* Pb₅Sn₃S₈ (Pmm2): SCAN0 theoretical widest DOS gap near the Fermi level EF 1.158 eV, theoretical energy gap between occupied and unoccupied states 1.158 eV